DFT results

We ran PET-OMAD-S (machine-learned potential) on WMoRu6 (P-3m1) and found that its formation enthalpy is -0.1 eV atom⁻¹.